Calculated properties

Compound  Symmetry  Case  Functional  Remark  Result
PdNiGeSi  Pmn21  (100) surface, 6.8 Å film  PBE  -  D(E) averaged from about 0.2 eV below to about 0.2 eV above E_F 0.383 states/eV per atom
NiCuIn  No. 156  (112̄0) facet, 6.5 Å thick layer  LDA  -  D(E) averaged from about 0.2 eV below to about 0.2 eV above E_F 0.591 states/eV per atom
Ta₂CAl  No. 166  (112̄0) facet, 4.6 Å thick layer  PBEsol  -  D(E) averaged from about 0.2 eV below to about 0.2 eV above E_F 0.631 states/eV per atom
ordered Zr₀.₅Ti₀.₅Ge  No. 166  (112̄0) facet, 3.8 Å thick layer  revPBE  -  D(E) averaged from about 0.2 eV below to about 0.2 eV above E_F 0.898 states/eV per atom
NbRuCoAl  No. 99  (110) facet, 8.7 Å thick layer  PBE  doubtful  D(E) averaged from about 0.2 eV below to about 0.2 eV above E_F 0.502 states/eV per atom
Pt2Si  I4/mmm  (100) surface, 3.9 Å film  PBEsol  -  D(E) averaged from about 0.2 eV below to about 0.2 eV above E_F 0.456 states/eV per atom
CoNiSi4  P4/mmm  (101) surface, 9.2 Å film  PBEsol  -  D(E) averaged from about 0.2 eV below to about 0.2 eV above E_F 0.220 states/eV per atom
TiCoSi  Pnma  (100) surface, 9.1 Å film  r2SCAN  -  D(E) averaged from about 0.2 eV below to about 0.2 eV above E_F 0.683 states/eV per atom
WAl5  P6322  (10-10) surface, 4.3 Å film  r2SCAN  -  D(E) averaged from about 0.2 eV below to about 0.2 eV above E_F 0.615 states/eV per atom
Fe₃Sn  No. 194  (0001) facet, 8.5 Å thick layer  r2SCAN  -  D(E) averaged from about 0.2 eV below to about 0.2 eV above E_F 0.807 states/eV per atom; electron spin polarization in an energy window around E_F -58.53 %; maximum site-projected spin moment 2.812 μ_B
ZrTiS2  P4mm  -  RPBE  -  D(E) averaged from about 0.2 eV below to about 0.2 eV above E_F 0.768 states/eV per atom; mean carrier speed at the Fermi energy 4.184 10⁵ m/s
Fe₂O₃  No. 167  (0001) facet, 8.9 Å thick layer  PBE  doubtful  D(E) averaged from about 0.2 eV below to about 0.2 eV above E_F 0.888 states/eV per atom; electron spin polarization in an energy window around E_F -70.37 %